Computed values

formula  space group  system  method  remark  result
O vacancy filled by one H in amorphous InGaZnO4  -  charge 0, with H bonded to Zn at 1.64 Å, In at 1.98 Å, and 2.70 Å from the nearest O  r2SCAN  a learned potential made the glass  H Bader charge -0.49 e
pristine molybdenum (110) substrate  -  C atom (in CH3Al; bonded to 3 H and Al) of reacted AlHMe2 (split into CH3Al (on Mo), H (on Mo) and CH3 (on Mo)), coverage 0.89 per nm²  RPBE ΔSCF on r2SCAN+rVV10 geometries  its lab check passed, but had no case like this; other products may be lower; a charge-transfer final state, so the main line may lie higher  Fermi-referenced C 1s XPS binding energy calibrated to a single measured peak 283.40 eV
initially clean m-HfO2(001) with 8.5 HF/nm² adsorbed (rearranged structure)  -  removal of one surface atom as H2O(g), 1.05 nm² cell  r2SCAN+rVV10  not checked against measurements; a rebuilt layer, which a real surface needn't reach; an upper bound  lowest-energy removal cost among the sites examined, any ligands taken off the surface 1.01 eV
dissociation of adsorbed BH2Cl into adsorbed BH2 and Cl on Ru(0001)  -  -  harmonic transition-state theory on rev-vdW-DF2  this method missed its lab check on barriers  log10 of the forward rate constant in s⁻¹ at 200 °C 9.9; log10 of the forward rate constant in s⁻¹ at 300 °C 10.4; log10 of the forward rate constant in s⁻¹ at 400 °C 10.8; log10 of the reverse reaction rate per site in s⁻¹ at unit coverages and 300 °C 6.1; log10 of the reactive sticking probability at 300 °C 0.0
metallic rhodium  Fm-3m, cubic  in tension along [110], other stresses relaxed  PBEsol  not checked against measurements  ε_eng at peak tensile stress 10 %
Al substituting for Si at the coincidence interface of B20 CoSi(001) with Ti-terminated TiN(111)  -  most stable site, one solute atom per 1.15 nm², matched at 6:15 surface cells, rotated by 0°, TiN strained by 1.5% and -2.4%  r2SCAN  an idealized interface, with no sites tried inside the TiN; the host has moments that may be an artifact; the interface was relaxed in a higher electronic state  shortest Al–Co interatomic distance involving the solute 2.36 Å; shortest Al–Si interatomic distance involving the solute 2.73 Å; shortest Al–Ti interatomic distance involving the solute 2.84 Å; Q_Bader(Al solute) 1.85 e; m_Hirshfeld of the Al solute 0.01 Bohr magnetons; Voronoi atomic volume of segregated Al 12.9 Å³
H-terminated Si(100)-(2×1), one H per surface dimer atom  -  inhibitor layer of 3-hexyne (bound by hexyne + H* → C6H11*), 1.18 nm² cell  ωB97M-V//r2SCAN+rVV10  r2SCAN+rVV10 missed its lab check on layers' densities and losses; this layer may not form  differential reaction energy per molecule between coverages of 0 and 0.8 nm⁻² -2.11 eV; differential reaction energy per molecule between coverages of 0.8 and 1.7 nm⁻² -2.25 eV; differential reaction energy per molecule between coverages of 1.7 and 2.5 nm⁻² -2.30 eV; differential reaction energy per molecule between coverages of 2.5 and 3.4 nm⁻² -1.95 eV; differential reaction energy per molecule between coverages of 3.4 and 4.2 nm⁻² -0.60 eV
NH2/NH-terminated β-Si3N4(0001) (6.0 and 6.0 nm⁻², respectively)  -  etch step (*N)2(*NH)Si(NH2) + H2O(g) → (*N)(*NH)Si(NH2)(OH) + *NH (H2O breaking the Si-N back bond (to *N)), 1.50 nm² cell  ωB97M-V//r2SCAN+rVV10  not checked against measurements  adsorption energy of the unreacted molecule (negative = exothermic) -0.44 eV; reaction energy from the separated reactants to the product 0.96 eV; reaction energy relative to the separated reactants, at the most favorable site found 0.05 eV
amorphous Al2O3 with 7.2 OH per nm², carrying the product of Mo(cht)(CO)3 → Mo(cht)(CO)2* + CO  -  reaction Mo(cht)(CO)2* + H2 → Mo(cht)(CO)2(H2) (which leaves the surface), 1.11 nm² cell, gas at 10 Pa  transition-state theory on r2SCAN+rVV10  not checked against measurements; one patch of a glass that a learned potential made; the slab has a lower form  log10 k_des (k_des in s⁻¹) for the gaseous product at 250 °C 9.1; log10 of the reactive sticking probability at 250 °C -10.0
tetragonal lead titanium oxide  -  silicon replacing lead (Si_Pb)  DD-RSH-CAM  a lower state may be missing  lowest stable charge state q 0.00 e
clean Ge(001)-2x1  -  reaction B (second layer) + Ge (top layer) → B (top layer) + Ge (second layer) (direct exchange between the top two layers; the two bonded atoms swap places directly, with no adatom or vacancy to help), 2.56 nm² cell  r2SCAN+rVV10  not checked against measurements; a bare dimer is flat rather than buckled in some state  Δ_rE 0.21 eV; reaction energy to the product at the most stable site found 0.06 eV
initially clean diamond(100)-(2×1) with symmetric dimers after adsorption of 23.7 O atoms per nm²  -  1.01 nm² cell  r2SCAN+rVV10  a rebuilt layer, which a real surface needn't reach; from a provisional projection; r2SCAN+rVV10's magnetism here may be an artefact  average ICOHP of the O-C bonds for added O coordinated to 2 C -13.06 eV; mean ICOBI per O–C bond, added O with 2 C neighbors 0.96
Al_i in amorphous Ru50Ta50  -  relaxed from the largest voids, mean over sites  r2SCAN  a learned potential made the glass  net atomic charge of Al at its resting site from Bader analysis 1.57 e; Bader atomic volume of Al in the relaxed resting position 7.0 Å³; magnetic moment of Al at rest 0.0 Bohr magnetons; d_min(Al–X) at rest, X = any neighbouring atom 2.43 Å
gaseous SnMe(OH)  -  name: hydroxo(methyl)tin  B2GP-PLYP-D3(BJ)//ωB97X-D3(BJ)  not checked against measurements  vertical ionization energy 8.47 eV; adiabatic ionization potential 8.21 eV; VEA 0.42 eV; adiabatic electron affinity E_ea 0.57 eV; first VDE of the corresponding monoanion 0.64 eV
diffusion of the Ir self-interstitial along the coincidence interface of IrAl(110) with Ta-terminated WC-type TaN(0001)  -  matched at 9:16 surface cells, rotated by 5.9°, TaN strained by -0.4% and -4.2%  r2SCAN  this method missed its lab check; an idealized interface  segregation energy of the defect from the IrAl lattice interior (negative = trapped at the boundary) -3.89 eV
clean GaP(001)-2×4 with mixed dimers  -  reaction SiH4(g) → SiH3* + H* (dissociative adsorption; SiH3 goes to the P atom and H to the Ga atom) at the two atoms of one dimer (bare Ga and bare P), 2.36 nm² cell  HSE06-D3(BJ)//r2SCAN+rVV10  not checked against measurements  precursor-state adsorption energy before reaction (negative = bound) -0.30 eV; reaction energy relative to the separated reactants -1.03 eV
zinc(II) sulfide  F-43m, cubic  Frank partial at the edge of a vacancy-type faulted loop, Burgers vector 1/3⟨111⟩, line along ⟨110⟩, fault plane (111), lowest core structure found, dipole array with cores 19 Å apart  dielectric-dependent r2SCAN hybrid on r2SCAN geometries  not checked against measurements  average line energy of the S- and Zn-terminated dislocation cores, sum of core, elastic strain and fault terms 1.077 eV/Å
HexSH adsorbed on bare β-Mo2N(001)  -  coverage 0.69 per nm², intact  rev-vdW-DF2  the same calculation in r2SCAN+rVV10 missed its lab check; the surface is metastable, as it has a lower form; at best metastable, as a reacted form is lower in r2SCAN+rVV10  adsorption energy (negative if bound) -1.59 eV
the Σ3 (112) twin boundary in B20 CoSi  -  -  r2SCAN  r2SCAN probably overstates its magnetism  largest interstitial void radius, measured to the nearest nucleus 1.85 Å
gas-phase electron-impact dissociative ionization e + AgCl(PH3) → AgCl⁺ + PH3 + 2e  -  -  CCSD(T)//ωB97X-D3(BJ)  not checked against measurements  0 K thermochemical limit for the reaction 11.28 eV
a Si dangling bond (backed by two C and one N) near the interface of nitrided SiO2 on 4H-SiC(11-20)  -  0.6 Å into the 4H-SiC from interface 2, total charge 0, reaction: Si• + H2 → Si-H + H  RPBE  one path at one site in one model; the end was held apart, and is no minimum; the same calculation in HSE06 missed its lab check  reaction energy (negative = exothermic) 0.62 eV
low-cristobalite SiO2(101) carrying 4.9 single silanol (≡Si–OH) sites per nm²  -  etch step (*O)3ZrF + H2O(g) → (*O)2ZrF(OH)···*OH (H2O adding across the Zr-O back bond; Zr in place of the reacting Si atom), 1.63 nm² cell  HSE06-D3(BJ)//r2SCAN+rVV10  not checked against measurements  adsorption energy of the pre-reaction complex (negative if exothermic) -0.97 eV; reaction energy from separated reactants to product -0.26 eV; reaction energy at the most favourable site found (product relative to separated reactants) -0.65 eV
amorphous mixed oxide of indium, gallium and zinc in the atomic proportions 5:1:3  -  O atom (bonded to 2 In and 1 Ga; 3.02 Å from the defect) at an O vacancy (charge 0; the missing O was bonded to 3 In and 1 Ga; nearest metals In at 2.0 Å, In at 2.1 Å, In at 2.3 Å, Ga at 2.6 Å and In at 3.5 Å)  LAK on r2SCAN geometries  such values missed their lab check; a learned potential made the glass; it may ionize in a larger cell  ¹⁷O quadrupole coupling C_Q (eQV_zz/h) -3.36 MHz
pristine (110) facet of Ta  -  ordered monolayer of the thiol C8H18S (R-SH → RS* + ½ H2, R = octyl), 4.35 molecules per nm², 1 per cell  rev-vdW-DF2  this kind of calculation missed its lab check; such tilts were far too large  angle between the chain axis and the surface normal 38 °
bixbyite indium sesquioxide  Ia-3, cubic  oxygen–indium divacancy (Vac_O–Vac_In), charge 0, spin 1/2, on the In site with 6 O at a mean 2.19 Å, about C1 symmetry, nucleus: O with 3 In at 2.11 to 2.13 Å, 2.99 Å from the atom with the most spin  HSE06  this charge is never the stable one  ¹⁷O HFC principal value A_ii (lowest in magnitude) -0.11 MHz; principal component of A(¹⁷O) with the second-largest magnitude -0.53 MHz; principal component of A(¹⁷O) with the largest absolute value -14.4 MHz; core spin-polarisation contribution to A_iso(¹⁷O) 3.68 MHz
β-gallia  C2/m, monoclinic  arsenic replacing oxygen (As_O), in its lowest form at each charge  r2SCAN  not checked against measurements  minimum principal component of the elastic dipole tensor, charge state -1, Fermi level at the valence band maximum (positive for expansion) 17.5 eV; middle eigenvalue of the elastic dipole tensor, charge state -1, E_F at the valence band maximum (positive for lattice expansion) 19.0 eV; maximum principal elastic dipole, charge -1, E_F − E_VBM = 0 (positive for expansion) 30.4 eV
the gas-phase dissociative electron attachment e⁻ + AlH3(NCMe) → AlH3⁻ + MeCN  -  NCMe: acetonitrile  B2GP-PLYP-D3(BJ)//ωB97X-D3(BJ)  not checked against measurements  0 K thermochemical limit for the reaction 0.60 eV
aqueous equilibrium [NbF5(OH)]⁻ + HF ⇌ [NbF6(H2O)]⁻  -  -  PBE0-D3(BJ)/SMD//B3LYP-D4 with 12 explicit outer waters  not checked against measurements, and ωB97M-V/SMD's mean absolute error on binding constants is 1.8 log units  log K at 25 °C -2.1
the reaction BOCH(CH2N(CH3)2)(CH3)* → dmap* + B* on Cu(111)  -  dmap: 1-dimethylamino-2-propoxide  harmonic transition-state theory on RPBE//rev-vdW-DF2  -  log10 of the forward rate constant in s⁻¹ at 200 °C -19.6; log10 of the forward rate constant in s⁻¹ at 300 °C -14.0; log10 of the forward rate constant in s⁻¹ at 400 °C -10.0; log10 of the reverse reaction rate per site in s⁻¹ at unit coverages and 300 °C 7.5
gas-phase dissociative ionization e⁻ + BCl(OiPr) → B(OiPr) + Cl⁺ + 2 e⁻  -  -  ωB97M-V//ωB97X-D3(BJ)  not checked against measurements  0 K thermochemical limit for the reaction 16.02 eV
amorphous mixed oxide of indium, gallium and zinc in the atomic proportions 4:2:3  -  In atom (bonded to 6 O; 3.82 Å from the defect) at an O vacancy holding one H (charge +1; as H on metal; the missing O was bonded to 1 In, 1 Ga and 1 Zn; nearest metals Ga at 2.0 Å, Zn at 2.0 Å, In at 2.2 Å, In at 3.2 Å and In at 3.3 Å)  r2SCAN  such values missed their lab check, which had only other elements; a learned potential made the glass; includes a lasting rearrangement of the glass  ¹¹⁵In quadrupole coupling C_Q (eQV_zz/h) 156 MHz; quadrupolar asymmetry parameter η_Q 0.37
A-lanthanum(III) oxide  -  chromium replacing lanthanum (Cr_La), in its lowest form at each charge  HSE06  the supercell may bias an open shell's anisotropy; not checked against measurements  minimum principal component of the elastic dipole tensor, charge state +1, Fermi level at the valence band maximum (positive for expansion) -7.3 eV; middle eigenvalue of the elastic dipole tensor, charge state +1, E_F at the valence band maximum (positive for lattice expansion) -7.1 eV; maximum principal elastic dipole, charge +1, E_F − E_VBM = 0 (positive for expansion) 3.8 eV